Simulation summary

## hexagonal HoVB4 in P6/mmm
DFT-PBEsol results
density: 7.65 g/cm³
states at Fermi level: 0.20 per eV per atom

## tetragonal MoO(SO4) in P4/n, double counting: following, kelvin: 600
r2SCAN+DMFT at 600 K, paramagnetic results
paramagnet's largest lasting local moment along one axis by DMFT: 2.70 μB
largest instantaneous local moment along one axis by DMFT: 2.88 μB

## rhombohedral Rh3Bi2 in R-3m, (0001) facet
DFT (r2SCAN) results
work function: 4.34 eV

## tetragonal Nb2ReB2 in P4/mbm
DFT-PBEsol results
density: 11.07 g/cm³
energy above competing phases: -27 meV/atom
states at Fermi level: 0.36 per eV per atom

## Be5Te4S in Cc
an optimally tuned hybrid (PBE-based) results
tuned share of exact exchange at short range: 35.9 %
spread of the Wannier function that it's tuned on: 2.91 Å²

## tetragonal Li3Ta3OS2F12 in P4/n
r2SCANh results
remark: without LO-TO splitting
top optical phonon: 957 cm-1

## tetragonal Sr2NbO4 in I4/mmm, (1 1 0) facet
DFT-PBEsol results
work function: 3.26 eV

## RbBePO4 in Pna21, (100) surface
DFT (r2SCAN) results
ionization energy: 5.68 eV

## Hf2(CN2)F6 in P42/mcm
r2SCANh results
theoretical band gap: 3.92 eV

## Cu4Zn3Al in R-3m
DFT (r2SCAN) results
energy of formation: -0.15 eV/atom

## Sn3TaO8 in Immm, wavelength: 633, thickness: 10
DFT (r2SCAN) results
yellowness b*: -11
chroma C*: 11
share of sunlight that a flat surface absorbs: 83 %
transmittance of daylight through a film 10 nm thick: 96 %
mean absorption of a small sphere in water from 400 to 700 nm: 3.0 μm² per μm³
mean absorption of a small sphere in water from 700 to 1350 nm: 10.0 μm² per μm³

## orthorhombic Zr5N4 in Cmmm
DFT (r2SCAN) results
energy of formation: -1.72 eV/atom

## cubic ordered Cs0.875Na0.125Pb in Pa-3
r2SCAN+rVV10 results
volume: 48.4 Å³/atom

## NaLiB2C2 in P-6m2
DFT (r2SCAN) results
volume: 8.5 Å³/atom

## monoclinic Ba2YCoO5 in P21/c
r2SCAN+U results
bulk modulus: 87 GPa

## monoclinic K3Ag2 in C2/c
DFT (r2SCAN) results
net moment: 0.00 μB/atom

## rhombohedral chromia in R-3c
DFT (r2SCAN) results
bulk modulus: 234 GPa
experiment: bulk modulus = 222 GPa (eskolaite, isothermal, pressure derivative assumed 4, high-pressure XRD)

## orthorhombic lithium aluminide in Pmma, spin-orbit: if heavy
isotropic Eliashberg theory in r2SCAN results
superconducting temperature by isotropic Eliashberg theory in r2SCAN, with any correction for spin-orbit coupling: 0.0 K

## monoclinic Y2MgBe2Si2O10 in P21/c, temperature: 300
Boltzmann equation in PET-MAD, on a structure that the potential relaxed and DFT didn't results
share of the lattice thermal conductivity that is tunnelling between modes at 300 K by the Boltzmann equation in a learned potential: 9.54 %
share of the heat-carrying phonons' scattering that is by four-phonon collisions at 300 K by the Boltzmann equation in a learned potential: 2.8 %
free path beyond which half of the heat is carried at 300 K by the Boltzmann equation in a learned potential: 25.6 nm
lattice thermal conductivity along a at 300 K by the Boltzmann equation in a learned potential: 7.28 W/(m K)
lattice thermal conductivity along b at 300 K by the Boltzmann equation in a learned potential: 5.21 W/(m K)
lattice thermal conductivity along c at 300 K by the Boltzmann equation in a learned potential: 7.17 W/(m K)

## orthorhombic disilicon dinitride oxide in Imm2, (1 0 0) facet
DFT (r2SCAN) results
surface energy: 1.89 J/m2

## orthorhombic Cs4Ba3Bi(CO3)4SeF3 in Pmm2
HSE06 with spin-orbit coupling results
band gap with spin-orbit coupling in HSE06: 0.15 eV
spin splitting at the valence edge in HSE06: 283 meV
linear coefficient of the valence edge's spin splitting in HSE06: 7.75 eV Å
share of Rashba's pattern in the valence edge's spins in HSE06: 55 %
share of the valence edge's spins on one axis in HSE06: 100 %
overall share of the valence edge's spins on one axis in HSE06: 100 %

## CdZnSn2GeTe3Se2 in P3m1
DFT (r2SCAN) results
density: 5.80 g/cm³
energy above competing phases: 51 meV/atom
cohesive energy: 2.87 eV/atom

## orthorhombic Tl2(HF2)F in Immm
HSE06 with spin-orbit coupling where it matters, averaged at 300 K, over all directions results
mean hole mass in HSE06: 1.58 mₑ

## orthorhombic MgSb2S4 in Pnma, (1 0 1) facet
r2SCAN+rVV10 results
surface energy: 0.45 J/m2